Calculated properties

Crystal  Symmetry  Case  Functional  Remark  Result
monoclinic ZrO2  P21/c  C on O's site next to N on O's site, charge +2, at a 3-fold site of O, C1 symmetry, atom: the defect's N, with 1 C and 3 Zr as neighbours  r2SCAN  -  on-site force constant along the stiffest axis (all other atoms fixed) 73.8 eV/Å²; second-largest eigenvalue of the single-atom Hessian (all other atoms frozen) 8.04 eV/Å²; on-site force constant along the softest direction (all other atoms fixed) 6.77 eV/Å²
α-cristobalite SiO$_{2}$(101) slab bearing 4.9 single silanols (≡Si-OH) per square nanometer of surface  -  band of the O-H stretch of weakly hydrogen-bonded OH bonded to Si (2 modes per cell) at the reacting site before the step B-O-H* + HfCl4 → B-O-HfCl3* + HCl (earlier: BCl3 binds at O-H and loses Cl as HCl, then H2O replaces the grafted group's Cl with OH, releasing HCl (twice)), A$_{cell}$ = 1.6 nm²  r²SCAN+rVV10  -  average length of the stretching bonds 0.965 Å; Cartesian interatomic force constant along the bond 48.5 eV/Å²; H···O hydrogen bond distance 2.45 Å
Ir(111)-(2×2) with 0.25 ML of O in fcc sites  -  O atom (in C3CoNO4; bonded to C; O-C 1.17 Å) of reacted Co(CO)3(NO) (split into C2CoNO3 (on Ir) and CO (on Ir and O)), adsorbate coverage of 0.98 per nm²  r²SCAN on r²SCAN+rVV10 geometries  other products may be lower  ground-state q$_{Bader}$(O) -1.11 e; Bader atomic charge q(O) in the core-hole final state, hole charge counted -0.72 e; Bader electrons gained by the adsorbate upon core-hole creation (overestimates the charge transfer) 0.86
NH2 adsorbed on Al-terminated Ni2Al3(10-11)  -  -  r²SCAN+rVV10//rev-vdW-DF2  the same calculation in rev-vdW-DF2 missed its lab check  E$_{form}$ using NH$_{3}$ gas and H$_{2}$ gas as references -1.74 eV
wurtzite aluminium nitride  P6$_{3}$mc, hexagonal  substitutional Sc on the Al site neighboring substitutional O on the N site, charge 0, spin 1/2, about C1 symmetry, nucleus: Al with 4 N at 1.87 to 1.90 Å, 5.28 Å from the atom with the most spin  DD-PBE0 on HSE06 geometries  -  ²⁷Al quadrupolar coupling constant 2.01 MHz; integrated spin magnetization in the atom's Voronoi volume 0.010 electrons
Sb in place of one Si atom 5.4 Å below the Sc-terminated ScSi(010) surface  -  axes c < a < b  RPBE on rescaled rev-vdW-DF2 geometries  the same calculation in rev-vdW-DF2 missed its lab check on pure metals; run without spin, though it may be magnetic  E$_{subst}$ for Sb replacing Si, with μ(Sb) = E(SbH$_{3}$, gas) − (3/2)E(H$_{2}$, gas) and μ(Si) = E(solid Si) per atom -0.17 eV
step ZrI$_{4}$* + SiCl$_{3}$* → ZrI$_{3}$* + SiCl$_{3}$I* on the Si-terminated (021) facet of ZrSi$_{2}$ (axes c < a < b)  -  -  harmonic transition-state theory on optB88-vdW//rev-vdW-DF2  the same calculation in rev-vdW-DF2 missed its lab check on barriers; only an estimate, as no saddle converged  lg(k$_{f}$/s⁻¹) at 200 °C, site-normalised, unit coverages 2.6; lg(k$_{f}$/s⁻¹) at 300 °C, site-normalised, unit coverages 4.3; lg(k$_{f}$/s⁻¹) at 400 °C, site-normalised, unit coverages 5.5; log₁₀(k_−1/s⁻¹), reverse step, per site with θ = 1 for each reacting adsorbate, T = 300 °C 12.4
amorphous In-Ga-Zn oxide (In:Ga:Zn = 2:1:2)  -  O atom (bonded to 1 In, 1 Ga and 1 Zn; to 1 In, 1 Ga and 2 Zn without the defect; 2.80 Å from the defect) at an O vacancy (charge +2; the missing O was bonded to 2 In, 1 Ga and 1 Zn; nearest metals Ga at 2.1 Å, Zn at 2.4 Å, In at 2.4 Å, In at 2.7 Å and Ga at 3.0 Å)  HSE06 on r²SCAN geometries  such values missed their lab check; a learned potential made the glass; includes a lasting rearrangement of the glass  nuclear quadrupole coupling constant C_Q of ¹⁷O 3.95 MHz
V_Ga near the SiO$_{2}$/GaN(1$\bar{1}$00) interface  -  3.4 Å into the GaN from interface 2, site bonded to 4 N  HSE06  one site in one model; a metastable level; the defect moves or rebonds away from this site; this method missed its lab check  +3/0 trap level above the GaN valence band edge 0.91 eV
clean monoclinic HfO$_{2}$($\bar{1}$11) surface  -  Sn atom (bonded to 4 N, and to 2 O of the surface) of intact adsorbed Sn(NMe2)4, adsorbate coverage of 0.76 per nm²  r²SCAN on r²SCAN+rVV10 geometries  -  ground-state q$_{Bader}$(Sn) 2.26 e; Bader atomic charge q(Sn) in the core-hole final state, hole charge counted 2.47 e; Bader electrons gained by the adsorbate upon core-hole creation (overestimates the charge transfer) 0.26
ordered Mg$_{0.25}$Zn$_{0.75}$Se  P$\bar{4}$3m, cubic  substitutional Sb on the Zn site, chemically ordered alloy, elemental reservoirs (Δμ$_{i}$ = 0 for all species)  r²SCAN with HSE06 band edges  not checked against measurements  midgap formation energy 2.62 eV; most stable charge state with the Fermi level at midgap 1 e
beta-trisilicon tetranitride  -  substitutional Rh on the Si site, 0 charge state, S = 1/2, symmetry close to Cs  DD-PBE0 on HSE06 geometries  -  total nitrogen spin population 0.39 electrons; total rhodium spin population 0.57 electrons; total silicon spin population 0.04 electrons
layered hexagonal (held flat) ZnO with Ce on 2.08% of the cation sites and compensating vacancies on 2.08% of the cation sites  -  stress-free, one quasi-random Zn46CeO48 cell  PBEsol  not checked against measurements  energy referenced to the wurtzite polymorph 118.6 meV per formula unit
clean Au(111)  -  ordered monolayer of the phosphonic acid C12H11O3P (R-PO(OH)2 → RPO3H* + ½ H2, R = biphenyl-4-yl)  rev-vdW-DF2  not checked against measurements; without the herringbone reconstruction; a small difference, which magnifies errors  energy change per molecule added on taking the packing density from 3.43 to 3.92 per nm² (negative if energy is released) -1.4 eV; energy change per molecule added on taking the packing density from 3.92 to 4.58 per nm² (negative if energy is released) -1.7 eV
rhombohedral bismuth triselenide  R$\bar{3}$m, rhombohedral  C at an interstitial site  r²SCAN+rVV10  the spin is unsure; a lower state may be missing  on-site magnetic moment of C in the +3 charge state, integrated over the PAW sphere 0.31 μ_B; on-site magnetic moment of C in the +1 charge state, integrated over the PAW sphere 0.09 μ_B; on-site magnetic moment of C in the 0 charge state, integrated over the PAW sphere 0.15 μ_B
interstitial H in amorphous In-Si-Zn oxide (In:Si:Zn = 3:1:2)  -  Fermi level at the conduction band minimum, against ½H2  HISS  a learned potential made the glass; not checked against measurements  site-to-site standard deviation of the formation energy in charge state +1 0.32 eV; std. dev. of ΔE$_{f}$ among defect sites (charge state -1, only hydride sites kept at -1) 0.47 eV